Calculated properties

Li(110) bonded to V-terminated V3Si(111) by r²SCAN+rVV10 → work of separation 1.86 J/m², contact angle 0 degrees, spacing 1.66 Å
Gd5Si3 on GaN(0001) by r²SCAN with HSE06 band edges (remark: this method failed its lab check; 4f levels left out) → electron barrier -0.28 eV, hole barrier 3.43 eV
GaSb0.8125P0.1875/InAs heterojunction (substrate: GaSb0.8125P0.1875(110)) by HSE06 + spin-orbit coupling → electron barrier from the first layer into the second -0.768 eV, hole barrier from the first layer into the second 0.415 eV, calculated first layer's gap 0.712 eV, calculated second layer's gap 0.360 eV
Fm-3m TaC(100) on P4132 Nb3Al2C(100) by r²SCAN+rVV10 → work of separation 3.27 J/m², shortest distance across 2.03 Å, contact potential -0.36 eV